First-principles data

| compound | space group | functional | result |
|---|---|---|---|
| NiPt12Cu6 | R-3 | r²SCAN | on-site magnetic moment m_Ni 0.84 Bohr magnetons |
| SrPuN$_{2}$ | R-3m | r²SCAN | on-site magnetic moment m_Pu 3.78 Bohr magnetons; on-site magnetic moment m_N -0.20 Bohr magnetons |